Computed values

- SeTe2Y4 in R-3m: PET-MAD-S 1.6 (machine-learned potential) volume 29.2 A^3/atom